r2SCAN+rVV10 gives LiSr2AlGe2 (space group #72) a bulk modulus of 46 GPa.
r²SCAN predicts that Tb2CoGa8 (space group #123) has a bulk modulus of 87 GPa.
r²SCAN predicts that Pd13Te3 (space group Fd-3m) has a bulk modulus of 148 GPa.
r²SCAN gives Fe3Zn5 (space group #65) a bulk modulus of 126 GPa.
r²SCAN predicts that TbMgPd (space group #189) has a bulk modulus of 76 GPa.
r2SCAN+D4 gives trigonal GST-147 a bulk modulus of 31 GPa.
r2SCAN+rVV10 predicts that La2PtO4 (space group #64) has a bulk modulus of 146 GPa.
r²SCAN predicts that Ra4Hf3TiO12 (space group #123) has a bulk modulus of 168 GPa.
r2SCAN+rVV10 predicts that K5Bi2As2 (space group C2/m) has a bulk modulus of 17 GPa.
r2SCAN+rVV10 predicts that AgInSnSe4 (space group I-4) has a bulk modulus of 33 GPa.
r²SCAN predicts that ThW2SiC (space group #63) has a bulk modulus of 210 GPa.
r2SCAN+rVV10 gives GeAsTe2 (space group #123) a bulk modulus of 61 GPa.